Calculated properties

KMgAlH6 (space group P-31c) by r²SCANh → atomic volume 13.1 Å³ per atom
Tl2CaCdF6 (space group P4/mmm) by r²SCAN+rVV10 → D_calc 6.78 g cm⁻³, signed distance to the hull of all other phases (positive above) 22 meV per atom, cohesive energy per atom 4.12 eV atom⁻¹
Mn4FeGe3 (11-22) (space group P-31m) by r2SCAN meta-GGA → electron work function 4.32 eV
Sc3Ni2Zn (space group Fd-3m) by r2SCAN meta-GGA → atomic volume 16.5 Å³ per atom